Sc2GaSi2 [P4/mbm] | HISS | frequency of the lowest Γ-point optical mode (negative values denote imaginary frequencies) 97.52 cm⁻¹